Task: estimate the HSE06 on r2SCAN+rVV10 geometries result for a free-standing HfO2 slab (parent phase: tetragonal P42/nmc, orientation: (001), cation layers: 6) (surface cell repeated 1 by 2, nothing adsorbed, indexed using cell edges of 3.6, 3.6 and 5.2 Å) (remark: not checked against measurements; it may have no barrier to the lower form; only metastable; the k-mesh can miss a band edge).
Answer: depth of the bulk conduction band minimum below the mean vacuum level of the two faces 2.80 eV

Q: What does one-shot HSE06 on r2SCAN+rVV10 orbitals and geometries give for an unsupported (-101) nanosheet comprising 8 cationic layers of m-ZrO2 (P21/c) (with 3 adsorbed HCl per face in a 35 Å² surface unit cell) (remark: not checked against measurements; sensitive to the arrangement of H; the k-mesh can miss a band edge)?
A: The depth of the bulk conduction band minimum below the mean vacuum level of the two faces is 3.91 eV.

Task: estimate the r2SCAN+rVV10 result for a substrate-free Hf0.5Zr0.5O2 film 5 cation layers thick, cut parallel to the (101) plane of the non-polar Pbcn crystal (bare slab with cations ordered in alternating Hf and Zr planes, Miller indices for a 4.9 × 5.7 × 5.2 Å cell) (remark: not checked against measurements; it may have no barrier to the lower form; only metastable; the k-mesh can miss a band edge).
Answer: electron affinity from the bulk band edge for the surface with the higher vacuum level 1.79 eV and electron affinity E_vac − EC (bulk EC, lower of the two faces' vacuum levels) 1.42 eV